Formula & Space group & System & Method & Remark & Surface energy [J/m2] \\
\hline
tetragonal strontium hafnium titanium oxide (Sr$_2$HfTiO$_6$) & I4/m, no. 87 & (100)-oriented surface, 5.7-Å-thick slab & MACE-MPA-0 (machine-learned potential) & - & 0.9 \\
tetragonal lead tin selenide (PbSn$_4$Se$_5$) & I4/mmm, no. 139 & (100)-oriented surface, 8.5-Å-thick slab & DFT-PBEsol & - & 0.3 \\
delafossite AgAlO$_2$(11-20) surface & R-3m, no. 166 & 5.8-Å-thick slab & SevenNet-l3i5 (machine-learned potential) & - & 1.0 \\
trigonal cadmium zinc telluride (CdZnTe$_2$) & P3m1, no. 156 & (11-20)-oriented surface, 6.6-Å-thick slab & Stillinger-Weber (force field) & - & 0.6 \\
B2 TiRu(110) surface & - & 10.8-Å-thick slab & DFT-PBEsol & - & 2.8 \\
orthorhombic VPtNi intermetallic & Imm2, no. 44 & (100)-oriented surface, 6.6-Å-thick slab & DFT-PBEsol & - & 2.8 \\
zinc-blende GaN(110) surface & - & 6.4-Å-thick slab & PBE+D3(BJ) & doubtful: it includes the strain energy of another functional's geometry & 2.0 \\
rhombohedral Ag$_2$Cu$_2$Al intermetallic & R3m, no. 160 & (11-20)-oriented surface, 4.2-Å-thick slab & MACE-MPA-0 (machine-learned potential) & - & 1.0 \\
Ga2Al3As5 & Cm & (11-20) surface, 4.0 Å film & PET-OMat-S (machine-learned potential) & - & 0.5 \\
marcasite-type NiSb$_2$(010) surface & - & 6.3-Å-thick slab & DFT (LDA) & - & 1.2 \\
TiMo2S4 & C2/m & (010) surface, 4.7 Å film & DFT-r2SCAN & - & 1.0 \\
monoclinic tantalum niobium phosphide (TaNbP$_2$) & Cm, no. 8 & (010)-oriented surface, 5.0-Å-thick slab & r2SCAN+rVV10 & doubtful: it includes the strain energy of another functional's geometry & 3.1 \\